Ru5Pt(11-20) surface in P-6m2, no. 187, 8.1 Å film by HSE -> computed electronic band gap 0.00 eV
Sb4AsTe7 in P-3m1, P substituting for As, 1 in 4 by BEEF-vdW -> electronic DOS in a window of about ±0.4 eV centered on the Fermi energy 0.371 states/eV per atom
Hf2N2O(010) surface in P21/m, no. 11, 6.8 Å film by HISS -> computed electronic band gap 3.56 eV
Pd4In3Al(110) surface in P4/mmm, no. 123, 4.4 Å film by HSE (remark: doubtful) -> electronic DOS in a window of about ±0.2 eV centered on the Fermi energy 0.374 states/eV per atom
SnSSe, neutral V_Sn (next to 4 S and 2 Se) in a sheet, 24-atom cell, from the pure elements by rSCAN (remark: doubtful: it includes the strain energy of another functional's geometry) -> energy of formation 4.42 eV
TiMo2TaSi4 in Pmm2, no. 25, vanadium-for-molybdenum substitution (next to 2 Mo, 6 Si and 4 Ta), 1 in 8 by rev-vdW-DF2 -> ΔE_sub -0.24 eV
Li5NBr2 in Immm, no. 71, neutral N_Br, 40-atom cell, from the pure elements by DFT-LDA (remark: doubtful: it includes the strain energy of another functional's geometry) -> energy of formation 6.50 eV
Ta2WMoN4 in P3m1, no. 156, neutral V_Ta (site 2 of 2), 32-atom cell by GAM -> electronic DOS in a window of about ±0.4 eV centered on the Fermi energy 0.236 states/eV per atom